First-principles data

At the DD-RSH-CAM level, a platinum atom occupying an aluminum lattice site in Al7BN8 in Cm, monoclinic (ordered alloy, Wyckoff position 4b, coordinated by 4 N at an average distance of 1.90 Å) shows a distance from the Pt atom to its nearest neighbour, N (charge 0) of 2.06 Å, a displacement of the Pt atom from the lattice site (charge 0) of 0.53 Å, a distance from the Pt atom to its nearest neighbour, N (charge -1) of 2.06 Å, a displacement of the Pt atom from the lattice site (charge -1) of 0.67 Å, a distance from the Pt atom to its nearest neighbour, N (charge -3) of 2.07 Å and a displacement of the Pt atom from the lattice site (charge -3) of 0.68 Å.